Simulation summary

Cr6Cu2CN (Fm-3m), +1.2% biaxial strain in the (111) plane by GGA-PBEsol => electronic DOS in a window of about ±0.2 eV centered on the Fermi energy 1.348 states/eV per atom, energy difference ΔE with respect to the unstrained lattice 2.864 meV per atom, average in-plane stress (tensile positive) 3.684 GPa
Li$_{6}$O$_{2}$ClBr (P4/mmm), -1% biaxial strain in the (001) plane by LDA => wavenumber of the lowest-lying optical phonon at the Brillouin zone centre (negative if imaginary) 120.6 cm^-1
Ca2In2O5 (Ima2) by GGA-PBEsol => electron effective mass 0.33 m_0
Ga$_{2}$AlSb$_{3}$ (I$\bar{4}$m2) by PET-MAD-S 1.6 (machine-learned potential) => cell volume per atom 29.1 Å³ per atom
LiPbTiH$_{6}$ (P4/nmm) by rSCAN => magnetization M 0.11 μB per atom
PbSnSTe (C2/m), +0.5% uniaxial strain along [010] by PET-MAD-S 1.6 (machine-learned potential) => cell volume per atom 29.7 Å³ per atom
IrCu$_{2}$Al$_{3}$ (Fmm2) by vdW-DF-C09 => electronic DOS in a window of about ±0.2 eV centered on the Fermi energy 0.328 states/eV per atom
Co$_{2}$PdNi$_{2}$ (R$\bar{3}$m), -1% biaxial strain in the (0001) plane by EAM (force field) => energy difference ΔE with respect to the unstrained lattice 2.521 meV per atom, average in-plane stress (tensile positive) -3.478 GPa
SbSn$_{2}$ (P2) by PBE+D3 => calculated energy gap 0.00 eV
WPtSe$_{4}$ (P2/m) by r²SCAN+rVV10 => cell volume per atom 21.8 Å³ per atom
InGaN$_{2}$ (Cm), +1.6% uniaxial strain along [100] by GGA-PBE => cell volume per atom 13.9 Å³ per atom
SnGe$_{2}$SiO$_{8}$ (P2/m), +0.5% biaxial strain in the (001) plane by HSE06@PBE => calculated E$_{g}$^dir 3.524 eV
MgC$_{2}$ (magnesium acetylide) (C2/c) by RPBE => wavenumber of the lowest-lying optical phonon at the Brillouin zone centre (negative if imaginary) 102.1 cm^-1
GaAlAsSb (R3m), +2% biaxial strain in the (10-10) plane, other dimensions held by HSE06@PBE => calculated E$_{g}$^dir 0.733 eV
RhPt (R-3m), on the lattice of CoPt by GGA-PBEsol => electronic DOS in a window of about ±0.2 eV centered on the Fermi energy 1.399 states/eV per atom, average v$_{F}$ 5.047 10⁵ m/s
Gd$_{6}$CdSi$_{2}$Te$_{14}$ (P3) by PBE+U => magnetization M 0.00 μB per atom